rev-vdW-DF2 run on CH2CH* + O* -> CH2C* + OH* on Ir (100) (remark: this method missed its lab check) finished: E_act vs. separately adsorbed reactants = 0.78 eV
r2SCAN with semicore states run on amorphous In-Ga oxide (In:Ga = 1:2), O atom (bonded to 1 In and 2 Ga at 1.84 to 2.14 Å), defect-free, quenched sample 3 (remark: such values missed their lab check; a learned potential made the glass) finished: nuclear quadrupole coupling constant C_Q of ¹⁷O = 5.67 MHz
PW6B95-D3(BJ)//ωB97X-D3(BJ) run on bimolecular gas-phase exchange BBr3 + Al(CH3)2Cl → BBr2Cl + Al(CH3)2Br (remark: not checked against measurements) finished: relative enthalpy ΔH of the singlet TS in step 2 of 2 at 298 K (separated reactants as zero) = -30.5 kJ/mol
r2SCAN molecular dynamics run on antimony tritelluride, Te PKA, quintuple-layer tetradymite, 6 bonded Sb, 140 atoms at 0 K with the r2SCAN+rVV10 lattice, PKA direction roughly 3° from [11-20], 45° from pointing at a bonded neighbour, its line passing 0.2 Å from the Te atom 4.3 Å ahead, a single 22.6 eV recoil event finished: time of maximum potential energy = 252.1 fs, displacement of the primary knock-on atom from its lattice site at maximum potential energy = 3.08 Å, minimum Sb–Sb pair separation r_min attained in the simulation box = 2.91 Å, closest approach between any antimony atom and any tellurium atom in the cell = 2.36 Å, minimum Te–Te pair separation r_min attained in the simulation box = 2.04 Å
rev-vdW-DF2 on r2SCAN+rVV10 geometries run on organosilicate glass (SiCOH) with CH3/Si = 1/3 (Si30C10O55H30 model), reaction Si-CH3 + H2S → Si-SH + CH4 of one molecule with one Si-CH3 bond, at one 1.84 Å Si–C linkage selected for a low-energy saddle point, target Si bonded to 3 O and 1 C, leaving C to 3 H and 1 Si, with Si–C–X angles of 111°, 111° and 111° (remark: barely checked against measurements; the glass is a bond-switching model; probably about 0.2 eV too low, to judge by coupled cluster on molecules) finished: relative TS energy ΔETS (w.r.t. the gas-phase reactant and guest-free glass) = 2.00 eV, transition-state energy above the molecule's lowest state beside the bond = 2.36 eV
r²SCAN run on amorphous indium-gallium oxide (1:5 In:Ga), O atom (bonded to 1 In and 3 Ga; 3.65 Å from the defect) at interstitial H (charge -1; as a hydroxyl; nearest metals Ga at 2.6 Å, In at 2.7 Å, Ga at 2.8 Å, Ga at 2.9 Å and Ga at 3.2 Å) (remark: such values missed their lab check; a learned potential made the glass; metals trap two of the electrons, and in HSE06 such forms are almost never as stable as charge +1; includes a lasting rearrangement of the glass) finished: nuclear quadrupole coupling constant C_Q of ¹⁷O = 0.89 MHz, asymmetry ηQ of the quadrupole coupling tensor = 0.42
r2SCAN+rVV10 run on pristine ruthenium (0001) substrate, Zr atom (bonded to H, 3 N and C, and to 2 Ru of the surface) of intact adsorbed ZrCp(NMe2)3, coverage 0.99 × 10¹⁴ cm⁻² (remark: partly dissociated, with a bond stretched by over 18%) finished: Zr–H bond length = 2.06 Å, length of the shortest zirconium–nitrogen bond = 2.12 Å, largest bonded Zr–N distance = 2.14 Å, Zr–C bond length = 2.43 Å, minimum Zr–Ru bond distance to the substrate = 2.74 Å, d_max(Zr–Ru) to the surface = 2.86 Å
r2SCAN+rVV10 on rescaled PBEsol geometries run on cubic wolfram(533) slab in Im-3m, No. 229, unreconstructed (211) vicinal (remark: not checked against measurements; run without spin, though a magnetic state lies lower) finished: workfunction = 4.36 eV [measured: W (Im-3m): work function = 4.63 eV]
HSE run on wurtzite BeO in P63mc, Hf migration by the interstitial mechanism, path: the lowest for long-range travel within one plane, charge +4 (remark: not checked against measurements) finished: migration barrier = 2.11 eV
ωB97X-D3(BJ) run on RuO4 + HF → RuO3(OH)F addition transition state in the gas phase, along the singlet reaction coordinate finished: H···F separation in the bond undergoing cleavage = 1.32 Å, H-F Mayer bond order (breaking bond) = 0.30, forming Ru–F bond length = 2.18 Å, Mayer bond order (MBO) of the Ru–F bond being formed = 0.51, forming H–O bond length = 1.10 Å, Mayer bond order (MBO) of the H–O bond being formed = 0.64
r2SCAN with half a core hole run on amorphous indium-zinc oxide (1:5 In:Zn), O atom (neighbours Zn at 2.03 Å (which has 4 O), In at 2.15 Å (5 O), In at 2.21 Å (5 O), In at 2.28 Å (6 O); 2.7 Å from the defect) at an O vacancy (charge 0; the missing O was bonded to 1 In and 3 Zn; nearest metals Zn at 1.7 Å, Zn at 1.8 Å, Zn at 2.1 Å, In at 2.2 Å and Zn at 2.9 Å), broadening of 1 eV, energy axis shifted so the ZnO peak matches experiment (remark: such values missed their lab check; a learned potential made the glass; it may ionize in a larger cell) finished: E_onset (O K-edge, σ = 0.25 Mb) = 530.89 eV, E_centroid (O K-edge XAS, 528–548 eV) = 538.09 eV, X-ray absorption peak energy Ep (O K edge, 1st of 3 peaks) = 532.5 eV, O K-edge photoabsorption peak location (no. 2 of 3) = 537.7 eV, energy of the 3rd of 3 peaks in the O K-edge XAS spectrum = 541.9 eV
r2SCAN ΔSCF on r2SCAN+rVV10 geometries run on bare RuAl(110), C atom (in C14H17Ru; bonded to H, 2 C and Ru; one of 4 alike) of reacted Ru(EtCp)2 (split into C14H17Ru (on Al and Ru) and H (on Ru)), coverage 1.00 per nm² (remark: not checked against measurements; other products may be lower) finished: core-level C 1s binding-energy shift (relative to C bonded to H, 2 C and Ru in gaseous Ru(EtCp)2, a weighted mean over 8 such atoms, after adding the adsorbate-free surface's work function) = -0.99 eV, initial-state part of the C 1s shift (relative to C bonded to H, 2 C and Ru in gaseous Ru(EtCp)2, a weighted mean over 8 such atoms, after adding the adsorbate-free surface's work function) = 1.34 eV, final-state (screening) part of the C 1s shift (relative to C bonded to H, 2 C and Ru in gaseous Ru(EtCp)2, a weighted mean over 8 such atoms, after adding the adsorbate-free surface's work function) = -2.33 eV
r²SCAN run on P interstitial in a-TaC, initially placed in the largest voids and relaxed, averaged over sites (remark: not checked against measurements; a learned potential made the glass; the glass settled further at some sites) finished: solution energy referenced to bulk P = 0.05 eV
PBE0-D3(BJ) on r2SCAN+rVV10 geometries run on a-Si:H with 10 at.% H (H12Si108 model), reaction Si-H + HCl → Si-Cl + H2 of one molecule with one Si-H bond, at one representative 1.5 Å bond, attacked Si with bond lengths Si–H 1.50 Å and Si–Si 2.33, 2.35 and 2.48 Å, leaving H bonded to 1 Si (remark: not checked against measurements; a learned potential made the glass; some cells of the glass have a lower form) finished: energy of the pre-reaction complex relative to the gas-phase molecule and the bare glass = 0.59 eV
PBEsol ΔSCF on r2SCAN+rVV10 geometries run on fully NH-covered TiN(111), with NH on the N sites that continue the bulk lattice, F atom (bonded to Ti of the surface; one of 2 alike) of reacted XeF2 (split into Xe (with no bond to the surface) and 2 × F (on Ti)), coverage 1.08 × 10¹⁴ cm⁻² (remark: its lab check passed, but had no case like this; an idealized termination; other products may be lower) finished: binding energy of the F 1s photoemission line (zero at the Fermi level, calibrated using one measured line) = 683.89 eV
rev-vdW-DF2 run on a 6-layer stack of WS2 in AbA BcB AbA BcB AbA BcB stacking, sites lettered from the bottom, anions in capitals (remark: not checked against measurements; this method probably binds layers somewhat too strongly) finished: interlayer binding energy Eb per interface = 22.57 meV Å⁻²
ωB97M-V/SMD//B3LYP-D4 run on first transition state in the aqueous cleavage of the Si-O bond of Si(OH)3-OB(OH)3⁻ (a cluster model of borosilicate glass) by HF with HCl, 3 further explicit waters, etchant at 1 mol/L, its parts already together, associative path; at this point: Si-F forms finished: Si-O WBO (bond to leaving group) = 0.71, IAO net charge q(Si) of the central atom = 1.90 e, charge of the departing O atom in the intrinsic atomic orbital basis = -0.89 e, Wiberg bond index of the forming Si–F bond = 0.25
DD-r2SCAN run on C in Fd-3m, W on C's site, net spin 0 μB at charge -2 and 1 μB at charge -3 (remark: an unsure charge correction; such barriers missed their lab check, and real ones can be far lower) finished: classical electron capture barrier at charge -2 from the configuration coordinate diagram = 0.02 eV, Marcus barrier height for electron trapping at the defect with charge -2 = 0.01 eV
HSE06 on r2SCAN geometries run on 4H-SiC (P63mc) with O on 1.56% of the Si sites (7.6×10²⁰ cm⁻³), periodic array of neutral dopants, site beside 4 C (hexagonal), at the undoped r2SCAN lattice, site symmetry m, no spin-orbit coupling (remark: not checked against measurements; another form is close in energy, and other methods may prefer it) finished: calculated ⟨EIB⟩ − EV of the lowest minority-spin gap impurity band = 2.24 eV, calculated bottom of the lowest minority-spin impurity band in the gap, above the valence band edge = 2.06 eV, calculated maximum energy of the lowest minority-spin defect band in the gap above the valence band edge = 2.32 eV, lowest in-gap impurity-band occupancy (minority spin) = 0.0 %, O-projected weight of the lowest spin-minority gap impurity band = 9 %, projected weight on the oxygen dopant's neighbours of the lowest minority-spin impurity band in the band gap = 45 %
PBEsol ΔSCF on HSE06 geometries run on Al2O3 film on the Al0.25Ga0.75N(0001) substrate, added F atom (bonded to 2 Al at 1.90 to 2.10 Å and 1 Ga at 1.98 Å; 0.8 Å into the amorphous Al2O3 from the interface at the Ga face (0001) of Al0.25Ga0.75N) at an O vacancy with added F (charge +1; 0.8 Å into the amorphous Al2O3 from the interface at the Ga face (0001) of Al0.25Ga0.75N) in a stack (remark: atoms' shifts narrowly missed their lab check; one small model of the interface; the glass has partly ordered) finished: fluorine 1s core-electron binding energy (ref. Al0.25Ga0.75N VBM, single-line experimental calibration) = 685.49 eV
HSE run on zinc-blende gallium(III) phosphide in F-43m, No. 216, Ga on the P site, charge -1, spin 1/2, about Cs symmetry, nucleus: Ga with 1 Ga at 2.35 Å and 3 P at 2.37 to 2.38 Å, 2.35 Å from the atom with the most spin (remark: the isotropic part lacks core polarization) finished: principal value of A(⁶⁹Ga) closest to zero = -54.3 MHz, ⁶⁹Ga A-tensor eigenvalue of intermediate magnitude = -56.0 MHz, ⁶⁹Ga principal hyperfine coupling constant (largest in magnitude) = -57.9 MHz
r2SCAN on HSE06 geometries run on β-Ga2O3 in C2/m, Hg on Ga's site, charge +1, spin 1, on the Ga site with 6 O at a mean 2.00 Å, about Cs symmetry, nucleus: O with 2 Ga at 1.86 to 1.97 Å and 1 Hg at 2.15 Å, 2.15 Å from the atom with the most spin, mean of 2 alike finished: eQV_zz/h at the ¹⁷O nucleus = 7.19 MHz, atomic spin population (Voronoi partitioning) = 0.297 electrons
r²SCAN run on amorphous gallium-zinc oxide (1:2 Ga:Zn), Zn atom (neighbours O at 1.90, 1.90, 1.98 and 2.28 Å; nearest metal Ga at 2.92 Å; 2.72 Å from the defect) at interstitial H (charge +1; as a hydroxyl; nearest metals Ga at 2.4 Å, Zn at 2.5 Å, Zn at 2.5 Å, Zn at 2.7 Å and Zn at 2.7 Å) (remark: such values missed their lab check; a learned potential made the glass; includes a lasting rearrangement of the glass) finished: ⁶⁷Zn quadrupole coupling constant (C_Q) = 39.1 MHz, asymmetry ηQ of the quadrupole coupling tensor = 0.50
ωB97X-D3(BJ) run on an intermediate of the gas-phase ligand exchange TiHCpCl2 + BH3 → TiH2CpCl + BH2Cl, singlet, with both the old and the new bonds finished: d(B–Cl) for the bond formed by the reaction = 1.91 Å, Mayer bond order for the boron–chlorine bond established in the course of the reaction = 0.81
PBEsol with a finer k-mesh on r2SCAN+rVV10 geometries run on shorted thin-film capacitor of wurtzite-structured AlN(0001) with Ti-terminated TiN(111) as top and bottom electrodes, 8 cation planes thick, rock-salt TiN strained to fit the film, abrupt single-domain model, with 1/3 N removed for each outermost cation at its top interface, polarized away from the top interface (remark: the same calculation in HSE06 missed its lab check) finished: conduction-band offset from the electrode Fermi level (P away from the interface) = 0.85 eV, n-type Schottky barrier with polarisation pointing towards the interface = 2.09 eV, hole Schottky barrier height with polarization pointing away from the interface = 3.41 eV, depth of the valence-band maximum below the electrode Fermi level (P toward the interface) = 2.17 eV
LAK on r2SCAN geometries run on amorphous In-Ga-Zn oxide (In:Ga:Zn = 2:3:1), Ga atom (bonded to 4 O at 1.84 to 1.92 Å) (the lower in coupling of 2 such), defect-free, quenched sample 6 (remark: such values missed their lab check; a learned potential made the glass) finished: ⁷¹Ga C_Q = 20.1 MHz
HSE run on missing O atom near the interface of amorphous Y2O3 with amorphous SiO2, d = 5.3 Å from interface 1 into a-Y2O3, local coordination 3 × Y (remark: one site in one model; this method missed its lab check; includes rebonding) finished: E − EV of amorphous Y2O3 for the vertical +1 → 0 transition = 4.94 eV, lattice relaxation energy following the vertical +1 → 0 transition = 0.86 eV, E − EV of amorphous Y2O3 for the vertical 0 → +1 transition = 3.07 eV, lattice relaxation energy following the vertical 0 → +1 transition = 1.00 eV, total mass-weighted displacement, +1/0 = 6.9 amu^½ Å
HSE run on wurtzite zinc(II) oxide, O-site N paired with O-site S, charge 0, spin 1/2, about Cs symmetry, nucleus: S with 4 Zn at 2.25 to 2.29 Å, part of the defect, 3.15 Å from the atom with the most spin (remark: the isotropic part lacks core polarization) finished: ³³S A-tensor eigenvalue with the smallest absolute value = 8.17 MHz, sulfur-33 hyperfine interaction principal value of second-largest magnitude = 8.28 MHz, ³³S A-tensor eigenvalue with the largest absolute value = 44.8 MHz
HISS + one-dimensional multiphonon theory with HSE06 coupling run on rutile TiO2 in P42/mnm, Pd on Ti's site, net spin 1 μB at charge -1 and 2 μB at charge -2 (remark: depends on the cell's size; the host also self-traps holes; from an extrapolated curve; other routes probably dominate; such values missed their lab check badly, and real capture can be far faster) finished: direct multiphonon hole capture cross-section at 300 K, charge state -2 = 4.9e-23 cm²
GGA-PBEsol run on anatase TiO2 supercell of 16 formula units with 1 In substituting for Ti and 1 Cl for O, lowest-energy arrangement found, stress-free relaxation, space group Pm, anatase axes a ≤ b, mechanically clamped single domain at 0 K (remark: the same calculation in r2SCAN+rVV10 missed its lab check; the cell is polar, so this may be a frozen ferroelectric's response) finished: directionally averaged static relative permittivity εr = 67.6, static dielectric constant ε0 in the a direction = 61.4, static permittivity εb = 113, static εr along c = 28.1
r2SCAN+rVV10 run on polar Pca2₁ ZrO2 with cation-site fractions of 6.25% Al and 6.25% Ta, εxx = εyy = -2% referred to the polar phase's (001) plane, this phase's own lowest-energy orientation, one SQS realization, Zr28Al2Ta2O64 finished: V per cation = 33.56 Å3, σin-plane, mean (+ tensile, − compressive) = 0.8 GPa
rev-vdW-DF2//r2SCAN+rVV10 run on β-Si3N4(0001) with 6.0 NH2 and 6.0 NH per nm², etch step (*N)2ZrF2 + HF(g) → (*N)ZrF3 + *NH (HF breaking the Zr-N back bond; once the site has reacted with 1 HF; Zr in place of the reacting Si atom; the site also has a dative bond to *NH; the site also has a dative bond to *NH2), 1.50 nm² cell (remark: r2SCAN+rVV10 missed its lab check on barriers; a higher saddle may lie on the way; the saddle covers only a later part of the step; the saddle may be that of another motion) finished: forward barrier from the starting geometry of the path = 0.36 eV, ΔE‡ measured from the separated reactants = -0.52 eV, overall barrier height (largest energy of any state relative to any preceding state) = 0.36 eV